Relaxed structures from a DFT study of Cd on Ga's site at the Sb core of the 30° Shockley partial in GaSb (F-43m)

They can include metastable forms and reference structures, such as a clean host or a free molecule. Learned potentials proposed many of the starting structures, and made any amorphous part.

The defect in the dipole's cell (CdGa287Sb288), relaxed in r2SCAN:
576
Lattice="23.1983 -21.2788 1.0439 21.9976 21.2788 -0.9209 0 0 17.3492" pbc="T T T"
Sb 13.515 10.179 -0.387
Ga 31.075 11.071 -0.313
Sb 18.605 6.638 -0.198
Sb 26.129 6.625 -0.165
Ga 21.113 7.51 -0.165
Ga 28.624 7.505 -0.223
Sb 21.083 10.165 -0.179
Sb 28.592 10.157 -0.229
Ga 23.588 11.041 -0.174
Ga 16.04 11.052 -0.249
Sb 16.068 13.717 -0.219
Ga 26.083 14.577 -0.169
Sb 23.707 3.087 -0.078
Ga 18.67 3.985 -0.127
Ga 26.201 3.972 -0.105
Sb 23.586 13.695 -0.136
Ga 18.591 14.595 -0.146
Sb 26.109 17.224 -0.091
Sb 18.658 17.254 -0.055
Ga 16.488 0.453 0.036
Ga 21.18 18.153 -0.03
Sb 14.057 -0.48 0.113
Ga 23.828 0.433 0.052
Ga 14.034 -3.143 0.29
Ga 29.065 -3.094 0.266
Sb 31.692 -7.498 0.435
Sb 34.226 -3.875 0.434
Ga 11.615 -6.842 0.481
Ga 34.21 -6.561 0.536
Sb 11.634 -4.237 0.482
Sb 9.078 -7.578 0.64
Ga 6.591 -3.151 0.731
Ga 36.772 -3.037 0.93
Sb 6.638 -0.515 0.88
Ga 4.236 0.456 1.023
Sb 44.594 -0.459 1.186
Ga 42.12 0.445 1.253
Sb 4.599 3.103 1.322
Sb 36.933 -0.393 1.412
Ga 7.159 3.999 1.431
Sb 7.182 6.664 1.483
Ga 37.319 4.054 1.625
Sb 37.358 6.692 1.66
Ga 9.721 7.509 1.697
Sb 12.357 3.032 1.849
Sb 34.834 3.218 1.828
Ga 32.363 7.565 1.799
Sb 32.343 10.203 1.824
Ga 12.257 11.104 1.753
Sb 10.425 -0.681 1.912
Ga 14.853 3.974 1.948
Sb 14.812 6.638 1.865
Sb 29.888 6.636 1.936
Sb 17.311 10.178 1.934
Ga 27.343 11.045 1.948
Ga 29.949 3.98 2.006
Sb 22.373 6.627 2.014
Ga 17.327 7.517 1.955
Ga 24.875 7.507 2.004
Sb 24.844 10.161 1.991
Ga 19.825 11.054 1.987
Sb 19.84 13.713 2.027
Sb 27.338 13.696 1.98
Ga 22.35 14.598 2.043
Sb 32.519 -0.435 2.132
Sb 19.94 3.093 2.067
Sb 27.463 3.09 2.066
Ga 22.442 3.973 2.078
Sb 22.406 17.256 2.134
Ga 24.914 18.156 2.108
Sb 25.131 -0.452 2.211
Ga 12.766 0.408 2.221
Ga 20.095 0.443 2.24
Ga 27.623 0.436 2.168
Sb 17.609 -0.446 2.282
Sb 20.268 -18.168 2.387
Ga 22.774 -17.27 2.355
Sb 22.841 -14.613 2.437
Ga 22.832 -6.641 2.441
Sb 22.77 -3.986 2.369
Ga 17.75 -3.101 2.39
Ga 25.272 -3.104 2.375
Ga 17.853 -13.709 2.498
Ga 25.354 -13.73 2.45
Sb 17.856 -11.059 2.521
Sb 25.374 -11.069 2.478
Ga 20.355 -10.177 2.475
Ga 27.887 -10.183 2.526
Sb 20.331 -7.523 2.455
Sb 27.878 -7.523 2.496
Ga 15.312 -6.658 2.53
Sb 15.269 -4.004 2.472
Sb 30.352 -3.977 2.478
Ga 32.862 -3.052 2.531
Ga 30.394 -6.637 2.578
Ga 10.353 -3.241 2.57
Sb 32.944 -11.09 2.686
Ga 12.852 -10.219 2.659
Sb 12.833 -7.579 2.685
Sb 35.477 -7.496 2.739
Ga 34.809 0.706 2.664
Ga 7.828 -6.673 2.822
Sb 7.838 -4.031 2.877
Ga 38.01 -6.652 2.982
Cd 8.127 0.484 3.031
Sb 38.065 -3.991 3.072
Ga 40.613 -3.127 3.166
Sb 3.069 -0.455 3.219
Ga 0.593 0.448 3.286
Sb 40.887 -0.472 3.405
Ga 38.42 0.393 3.51
Sb 8.465 3.175 3.61
Sb 38.542 3.084 3.737
Ga 36.115 7.558 3.848
Ga 11.004 3.943 3.927
Sb 11.023 6.62 3.898
Ga 33.629 4.17 3.988
Sb 33.592 6.777 3.98
Ga 13.53 7.531 4.007
Sb 13.528 10.203 3.952
Ga 31.094 11.061 4.016
Sb 18.595 6.63 4.141
Ga 28.635 7.519 4.11
Sb 28.599 10.17 4.106
Ga 16.047 11.074 4.091
Sb 16.064 13.738 4.124
Sb 16.145 3.093 4.16
Sb 31.21 3.092 4.158
Ga 18.659 3.973 4.215
Ga 26.204 3.971 4.23
Sb 26.141 6.627 4.169
Ga 21.106 7.508 4.174
Sb 21.083 10.165 4.158
Ga 23.59 11.046 4.163
Sb 23.599 13.703 4.199
Ga 18.586 14.602 4.199
Ga 26.101 14.589 4.165
Sb 26.15 17.243 4.248
Ga 31.278 0.41 4.311
Sb 23.712 3.089 4.256
Sb 18.642 17.26 4.297
Ga 21.161 18.155 4.315
Sb 28.807 -0.454 4.392
Sb 21.394 -0.449 4.394
Ga 16.287 0.447 4.423
Ga 23.879 0.437 4.372
Sb 24.01 -18.165 4.517
Ga 26.539 -17.275 4.532
Ga 21.509 -3.102 4.528
Sb 13.79 -0.475 4.528
Ga 19.025 -17.274 4.573
Sb 19.089 -14.615 4.648
Sb 26.606 -14.613 4.622
Ga 21.59 -13.726 4.612
Sb 21.604 -11.067 4.641
Ga 24.111 -10.185 4.642
Sb 24.091 -7.527 4.62
Ga 19.077 -6.644 4.624
Ga 26.601 -6.648 4.649
Sb 19.017 -3.991 4.556
Sb 26.543 -3.992 4.568
Ga 14.003 -3.124 4.637
Ga 29.051 -3.099 4.61
Ga 29.128 -13.72 4.69
Sb 29.158 -11.055 4.709
Ga 16.608 -10.181 4.7
Sb 16.583 -7.532 4.684
Sb 14.122 -11.087 4.793
Ga 31.685 -10.175 4.83
Sb 31.699 -7.498 4.772
Ga 11.544 -6.642 4.837
Sb 11.513 -3.974 4.833
Sb 34.246 -3.878 4.769
Ga 34.219 -6.563 4.87
Sb 9.07 -7.57 4.967
Ga 6.649 -3.13 5.122
Ga 36.816 -3.081 5.246
Ga 34.897 0.699 5.177
Sb 6.851 -0.488 5.298
Ga 4.395 0.442 5.383
Sb 44.514 -0.455 5.555
Ga 42.034 0.447 5.638
Sb 4.61 3.11 5.646
Sb 37.18 -0.463 5.695
Ga 7.145 4.036 5.724
Sb 7.184 6.687 5.837
Ga 37.347 4.058 5.919
Sb 37.369 6.695 5.993
Ga 9.727 7.511 6.028
Sb 34.876 3.197 6.077
Ga 12.257 11.107 6.093
Sb 12.315 3.042 6.185
Sb 14.799 6.625 6.206
Ga 32.356 7.576 6.181
Sb 32.34 10.211 6.18
Ga 14.84 3.954 6.295
Ga 29.94 3.985 6.305
Sb 22.375 6.626 6.348
Sb 29.881 6.64 6.275
Ga 17.318 7.508 6.294
Ga 24.876 7.504 6.336
Sb 17.308 10.171 6.268
Sb 24.841 10.157 6.327
Ga 19.824 11.047 6.324
Ga 27.339 11.034 6.287
Sb 27.327 13.683 6.324
Sb 32.746 -0.379 6.413
Sb 19.946 3.093 6.401
Sb 27.457 3.09 6.406
Ga 22.445 3.972 6.413
Sb 19.843 13.706 6.36
Ga 22.353 14.594 6.376
Ga 24.914 18.158 6.432
Ga 20.122 0.443 6.535
Sb 22.408 17.252 6.462
Sb 17.643 -0.453 6.552
Sb 25.096 -0.455 6.576
Ga 27.574 0.435 6.551
Sb 20.252 -18.166 6.729
Ga 22.762 -17.268 6.693
Sb 22.767 -3.989 6.711
Ga 17.754 -3.107 6.713
Ga 25.268 -3.107 6.716
Ga 12.548 0.428 6.742
Sb 22.835 -14.611 6.775
Ga 17.86 -13.706 6.829
Ga 25.348 -13.722 6.786
Sb 25.375 -11.061 6.815
Ga 20.357 -10.177 6.815
Sb 20.329 -7.523 6.798
Sb 27.888 -7.512 6.833
Ga 22.83 -6.644 6.783
Sb 15.274 -4.012 6.791
Sb 30.376 -3.955 6.809
Sb 17.859 -11.057 6.86
Ga 27.89 -10.174 6.866
Sb 12.838 -7.582 6.946
Ga 15.32 -6.665 6.855
Ga 30.408 -6.621 6.911
Ga 32.892 -3.014 6.853
Sb 32.946 -11.088 7.027
Ga 12.851 -10.222 6.958
Sb 35.472 -7.494 7.084
Ga 10.301 -3.247 7.118
Ga 7.824 -6.729 7.168
Ga 38.002 -6.647 7.334
Sb 7.818 -4.095 7.256
Sb 38.045 -3.983 7.441
Ga 40.588 -3.114 7.518
Sb 3.068 -0.45 7.506
Ga 7.885 0.469 7.536
Ga 0.606 0.459 7.585
Sb 10.263 -0.655 7.743
Sb 40.765 -0.451 7.8
Ga 38.278 0.482 7.947
Sb 8.38 3.086 7.906
Sb 38.513 3.14 8.088
Sb 10.982 6.581 8.239
Ga 36.113 7.562 8.18
Ga 10.965 3.89 8.277
Ga 33.644 4.007 8.298
Sb 33.628 6.663 8.303
Ga 13.505 7.501 8.344
Sb 13.514 10.181 8.288
Sb 28.593 10.155 8.445
Ga 16.039 11.053 8.426
Ga 31.078 11.061 8.359
Sb 16.168 3.089 8.495
Sb 31.177 3.12 8.484
Ga 18.669 3.983 8.548
Sb 18.604 6.638 8.477
Sb 26.129 6.624 8.509
Ga 21.114 7.512 8.511
Ga 28.625 7.504 8.452
Sb 21.085 10.168 8.497
Ga 23.592 11.047 8.501
Sb 16.067 13.718 8.456
Sb 23.593 13.704 8.539
Ga 18.59 14.595 8.529
Ga 26.093 14.59 8.505
Ga 31.405 0.478 8.555
Sb 23.708 3.086 8.595
Ga 26.201 3.971 8.569
Sb 26.119 17.246 8.587
Sb 18.655 17.253 8.621
Ga 21.176 18.153 8.647
Sb 21.341 -0.45 8.743
Sb 28.913 -0.445 8.688
Ga 16.452 0.449 8.723
Ga 23.829 0.432 8.725
Sb 24.013 -18.158 8.848
Sb 14.006 -0.479 8.803
Ga 19.021 -17.269 8.918
Ga 26.54 -17.264 8.854
Sb 19.003 -3.989 8.895
Sb 26.555 -3.984 8.902
Ga 21.497 -3.103 8.865
Ga 29.066 -3.095 8.941
Sb 19.084 -14.611 8.988
Sb 26.605 -14.604 8.954
Ga 21.587 -13.726 8.951
Ga 29.124 -13.709 9.036
Sb 21.608 -11.067 8.979
Ga 16.597 -10.187 9.037
Ga 24.115 -10.183 8.981
Sb 16.569 -7.535 9.024
Sb 24.1 -7.525 8.957
Ga 19.064 -6.644 8.963
Ga 26.609 -6.641 8.985
Ga 14.033 -3.143 8.967
Sb 14.099 -11.068 9.126
Sb 29.155 -11.047 9.054
Sb 31.692 -7.497 9.112
Sb 34.226 -3.875 9.11
Ga 31.683 -10.174 9.168
Ga 11.611 -6.824 9.164
Ga 34.21 -6.56 9.212
Sb 11.623 -4.21 9.162
Sb 9.082 -7.589 9.311
Ga 6.611 -3.133 9.442
Ga 36.772 -3.036 9.605
Sb 6.641 -0.458 9.653
Ga 4.205 0.477 9.735
Sb 44.576 -0.459 9.871
Ga 42.107 0.447 9.933
Sb 4.568 3.12 9.991
Sb 36.931 -0.391 10.084
Ga 7.126 3.988 10.069
Sb 7.178 6.653 10.168
Ga 37.319 4.053 10.298
Sb 37.359 6.69 10.332
Ga 9.716 7.5 10.372
Ga 12.254 11.097 10.43
Sb 12.356 3.044 10.508
Sb 34.833 3.219 10.503
Sb 14.808 6.635 10.538
Ga 32.365 7.559 10.472
Sb 32.346 10.195 10.496
Ga 14.862 3.974 10.623
Sb 29.889 6.634 10.61
Ga 17.326 7.515 10.63
Sb 17.309 10.176 10.608
Ga 27.341 11.037 10.622
Sb 10.361 -0.675 10.673
Sb 19.942 3.092 10.74
Sb 27.464 3.089 10.74
Ga 29.949 3.979 10.68
Sb 22.373 6.626 10.689
Ga 24.874 7.504 10.679
Sb 24.842 10.158 10.666
Ga 19.824 11.052 10.662
Sb 19.839 13.712 10.701
Sb 27.332 13.688 10.655
Ga 22.349 14.596 10.718
Sb 32.518 -0.435 10.807
Ga 27.625 0.435 10.841
Ga 22.443 3.971 10.752
Sb 22.401 17.254 10.809
Ga 24.908 18.153 10.785
Sb 17.609 -0.45 10.95
Sb 25.134 -0.452 10.882
Ga 12.732 0.434 10.924
Ga 20.095 0.442 10.91
Ga 22.769 -17.266 11.029
Sb 22.772 -3.987 11.042
Ga 25.273 -3.105 11.049
Sb 20.264 -18.166 11.063
Sb 22.836 -14.61 11.113
Ga 25.349 -13.726 11.126
Ga 20.356 -10.179 11.149
Sb 20.332 -7.525 11.128
Ga 22.834 -6.643 11.115
Sb 15.273 -4.009 11.144
Ga 17.753 -3.104 11.063
Ga 17.853 -13.71 11.171
Sb 17.858 -11.061 11.194
Sb 25.372 -11.066 11.155
Ga 27.884 -10.177 11.209
Sb 27.876 -7.519 11.176
Ga 15.317 -6.663 11.203
Sb 30.352 -3.976 11.154
Ga 32.862 -3.052 11.207
Ga 12.854 -10.226 11.328
Ga 30.393 -6.636 11.255
Ga 10.337 -3.267 11.274
Ga 34.807 0.707 11.339
Sb 32.94 -11.097 11.365
Sb 12.839 -7.585 11.353
Sb 35.474 -7.501 11.416
Ga 7.829 -6.719 11.495
Sb 7.842 -4.078 11.554
Ga 38.006 -6.655 11.657
Sb 38.06 -3.993 11.747
Ga 8.111 0.449 11.687
Ga 40.607 -3.129 11.841
Sb 3.039 -0.458 11.906
Ga 0.568 0.455 11.971
Sb 40.873 -0.473 12.081
Ga 38.41 0.394 12.187
Sb 8.431 3.066 12.227
Sb 38.539 3.085 12.413
Ga 36.116 7.554 12.52
Ga 11 3.88 12.607
Sb 10.993 6.573 12.574
Sb 13.515 10.179 12.627
Ga 33.628 4.17 12.664
Sb 33.592 6.777 12.656
Ga 13.512 7.498 12.682
Ga 31.098 11.045 12.689
Sb 16.15 3.09 12.835
Sb 31.209 3.092 12.833
Sb 18.596 6.63 12.816
Sb 26.141 6.625 12.843
Ga 21.107 7.509 12.849
Ga 28.635 7.516 12.784
Sb 21.085 10.166 12.832
Sb 28.599 10.166 12.78
Ga 23.592 11.049 12.838
Ga 16.036 11.059 12.765
Sb 16.056 13.726 12.798
Ga 26.108 14.595 12.843
Sb 23.713 3.088 12.93
Ga 18.663 3.973 12.889
Ga 26.204 3.97 12.904
Sb 23.603 13.707 12.874
Ga 18.579 14.595 12.873
Sb 26.157 17.253 12.921
Ga 23.883 0.437 13.043
Ga 31.276 0.411 12.986
Sb 18.634 17.253 12.971
Ga 21.152 18.15 12.989
Sb 21.4 -0.45 13.061
Sb 28.805 -0.453 13.067
Ga 16.298 0.443 13.09
Sb 24.001 -18.161 13.194
Ga 19.022 -17.272 13.249
Ga 26.528 -17.267 13.214
Sb 19.02 -3.993 13.229
Sb 26.542 -3.989 13.243
Ga 21.511 -3.104 13.2
Sb 13.802 -0.481 13.198
Sb 19.086 -14.614 13.324
Sb 26.599 -14.608 13.3
Ga 21.587 -13.725 13.288
Sb 21.602 -11.066 13.318
Ga 24.109 -10.184 13.319
Sb 24.09 -7.527 13.296
Ga 19.079 -6.646 13.298
Ga 26.598 -6.643 13.326
Ga 14.011 -3.131 13.308
Ga 29.05 -3.097 13.285
Ga 29.125 -13.729 13.372
Sb 29.157 -11.061 13.387
Ga 16.609 -10.184 13.373
Sb 16.587 -7.535 13.357
Sb 31.697 -7.501 13.448
Sb 34.244 -3.88 13.444
Sb 14.124 -11.093 13.463
Ga 31.683 -10.18 13.507
Ga 11.553 -6.663 13.507
Ga 34.217 -6.566 13.546
Sb 11.527 -3.998 13.513
Sb 9.078 -7.589 13.641
Ga 6.673 -3.149 13.771
Ga 36.813 -3.082 13.922
Sb 6.921 -0.484 13.885
Ga 34.895 0.7 13.853
Ga 4.419 0.443 14.022
Sb 44.49 -0.46 14.23
Ga 42.017 0.449 14.313
Sb 4.603 3.103 14.321
Sb 37.176 -0.464 14.372
Ga 7.151 3.967 14.407
Sb 7.193 6.638 14.496
Ga 37.345 4.06 14.595
Sb 37.367 6.696 14.669
Ga 9.725 7.494 14.708
Sb 34.875 3.197 14.753
Ga 12.254 11.098 14.768
Sb 12.323 3.023 14.869
Sb 14.797 6.618 14.882
Ga 32.355 7.575 14.859
Sb 17.306 10.168 14.942
Sb 32.341 10.21 14.86
Ga 14.845 3.95 14.969
Ga 29.939 3.985 14.98
Sb 22.376 6.626 15.022
Sb 29.881 6.64 14.95
Ga 17.317 7.506 14.968
Ga 24.877 7.503 15.01
Sb 24.84 10.155 15.002
Ga 19.822 11.045 14.998
Ga 27.339 11.031 14.96
Sb 19.842 13.704 15.033
Sb 27.327 13.679 14.999
Ga 22.351 14.593 15.049
Sb 32.743 -0.378 15.088
Sb 19.948 3.093 15.075
Sb 27.456 3.09 15.081
Ga 22.447 3.972 15.088
Sb 22.408 17.251 15.132
Ga 24.914 18.156 15.107
Sb 17.662 -0.455 15.215
Ga 20.136 0.443 15.203
Ga 27.573 0.436 15.226
Sb 25.094 -0.454 15.252
Sb 20.249 -18.165 15.406
Ga 22.76 -17.266 15.374
Sb 22.766 -3.988 15.387
Ga 17.758 -3.108 15.386
Ga 25.266 -3.105 15.392
Ga 12.582 0.412 15.413
Sb 22.831 -14.609 15.452
Ga 17.859 -13.705 15.505
Ga 25.344 -13.722 15.467
Sb 17.858 -11.056 15.536
Sb 25.373 -11.061 15.491
Ga 20.355 -10.176 15.492
Ga 27.888 -10.172 15.54
Sb 20.328 -7.522 15.474
Sb 27.886 -7.511 15.506
Ga 15.324 -6.668 15.528
Ga 22.829 -6.643 15.459
Sb 15.279 -4.015 15.466
Sb 30.375 -3.955 15.484
Ga 32.89 -3.014 15.528
Ga 12.854 -10.234 15.629
Sb 12.845 -7.597 15.617
Ga 30.406 -6.62 15.586
Sb 32.943 -11.102 15.701
Sb 35.47 -7.5 15.757
Ga 7.826 -6.74 15.832
Ga 10.315 -3.277 15.787
Sb 7.825 -4.11 15.916
Ga 37.999 -6.651 16.009
Sb 38.043 -3.987 16.115
Ga 40.586 -3.116 16.193
Sb 3.079 -0.452 16.152
Ga 7.938 0.446 16.173
Ga 0.613 0.457 16.235
Sb 10.312 -0.687 16.374
Sb 40.761 -0.452 16.478
Ga 38.275 0.483 16.624
Sb 8.396 3.064 16.601
Sb 38.512 3.141 16.764
Sb 10.985 6.571 16.918
Ga 36.112 7.564 16.858
Ga 10.979 3.878 16.965
Ga 33.643 4.008 16.975
Sb 33.628 6.664 16.98
Ga 13.505 7.499 17.021
Ga 31.404 0.478 17.231
Sb 16.17 3.09 17.172
Sb 31.176 3.121 17.16
Sb 21.339 -0.449 17.419
Sb 28.911 -0.445 17.364
Sb 24.019 -18.162 17.522
Ga 26.551 -17.276 17.549
Ga 21.496 -3.102 17.541
Ga 19.02 -17.269 17.594
Sb 26.609 -14.613 17.627
Ga 21.586 -13.725 17.629
Sb 24.098 -7.524 17.632
Ga 19.062 -6.642 17.639
Sb 19.002 -3.987 17.572
Sb 26.554 -3.983 17.577
Sb 19.083 -14.611 17.664
Ga 29.13 -13.724 17.696
Sb 21.607 -11.066 17.655
Sb 29.158 -11.058 17.716
Ga 16.595 -10.185 17.713
Ga 24.113 -10.182 17.657
Sb 16.567 -7.533 17.702
Ga 26.608 -6.64 17.66
Sb 14.098 -11.067 17.805
Ga 31.683 -10.176 17.839
